First-principles data

revPBE run on SiC (R3m), (11-20) surface, 6.2 Å film finished: work function φ = 4.64 eV [lab value: SiC (alpha, P63mc): work function = 4.6 eV (300 K)]
optB86b-vdW run on L11 PtCu, (11-20) surface, film 8.2 angstroms in thickness finished: work function φ = 5.15 eV
PBE run on HfTiSi2 (P21/m), (010) surface, 7.3 Å film finished: work function φ = 3.77 eV
LDA run on HfN (P6_3/mmc, hexagonal), (10-10) surface, film 5.4 angstroms in thickness finished: work function φ = 3.47 eV [lab value: HfN (Fm-3m): work function = 3.7 eV]
r2SCAN run on CoNiSi2 (Pmc21), (010) surface, 17.2 Å film finished: work function φ = 4.16 eV
PBEsol run on fcc Co, (0 0 1) surface, film 13.8 angstroms in thickness finished: work function φ = 4.80 eV [lab value: Co (fcc, Fm-3m): work function = 5 eV]
LDA run on Sn3Si (I-42d), (110) surface, 8.4 Å film finished: work function φ = 4.58 eV
PBEsol run on TiNbN2 (P-6m2, hexagonal), (11-20) surface, film 4.4 angstroms in thickness finished: work function φ = 3.85 eV